First-principles data

| compound | case | functional | remark | result |
|---|---|---|---|---|
| adlayer of TiCp on Si-terminated C54-TiSi2(111) | 1.82 nm² surface supercell | optB88-vdW//rev-vdW-DF2 | not checked against measurements | mean reaction energy per adsorbate for forming the adlayer from Ti(s), CH4(g) and H2(g), at 0.6 nm⁻² 3.06 eV; mean reaction energy per adsorbate for forming the adlayer from Ti(s), CH4(g) and H2(g), at 1.1 nm⁻² 3.04 eV; mean reaction energy per adsorbate for forming the adlayer from Ti(s), CH4(g) and H2(g), at 1.7 nm⁻² 3.03 eV; mean reaction energy per adsorbate for forming the adlayer from Ti(s), CH4(g) and H2(g), at 2.2 nm⁻² 3.02 eV; mean reaction energy per adsorbate for forming the adlayer from Ti(s), CH4(g) and H2(g), at 2.8 nm⁻² 3.23 eV; mean reaction energy per adsorbate for forming the adlayer from Ti(s), CH4(g) and H2(g), at 3.3 nm⁻² 3.44 eV |
| BH adsorbed on Mo(110) | 1.12 nm² surface supercell | rev-vdW-DF2 | - | E_form per adsorbate (mean, 22.3 nm⁻², reference states BH3(g), H2(g)) -1.52 eV |
| an adlayer of atomic H on Ru(10-15) | 1.35 nm² cell | r2SCAN+rVV10//rev-vdW-DF2 | - | integral formation energy per adsorbate at 17.7 nm⁻², referred to gaseous H2 -0.60 eV; integral formation energy per adsorbate at 20.7 nm⁻², referred to gaseous H2 -0.54 eV; integral formation energy per adsorbate at 23.6 nm⁻², referred to gaseous H2 -0.48 eV |
| an adlayer of SiH on Mo/Si-terminated tetragonal MoSi2(110) | 1.25 nm² cell | optB88-vdW//rev-vdW-DF2 | not checked against measurements | E_form per adsorbate (mean, 13.6 nm⁻², reference states SiH4(g), H2(g)) -0.18 eV; E_form per adsorbate (mean, 16.8 nm⁻², reference states SiH4(g), H2(g)) 0.26 eV |
| C5H4Me adsorbate layer on the (111) facet of Ir | 1.61 nm² surface supercell | r2SCAN+rVV10//rev-vdW-DF2 | not checked against measurements | E_form per adsorbate (mean, 0.6 nm⁻², reference states CH4(g), H2(g)) 4.49 eV; E_form per adsorbate (mean, 1.2 nm⁻², reference states CH4(g), H2(g)) 4.60 eV; E_form per adsorbate (mean, 1.9 nm⁻², reference states CH4(g), H2(g)) 4.70 eV; E_form per adsorbate (mean, 2.5 nm⁻², reference states CH4(g), H2(g)) 4.79 eV; E_form per adsorbate (mean, 3.1 nm⁻², reference states CH4(g), H2(g)) 5.44 eV |
| an adlayer of N(CH3)2 on Si-terminated CoSi2(111) | 1.12 nm² cell | r2SCAN+rVV10//rev-vdW-DF2 | not checked against measurements; the surface itself rearranges; the thin slab's top layer has slid | E_f/adsorbate (mean) at 6.3 per nm², gas references CH4, NH3 and H2 1.92 eV |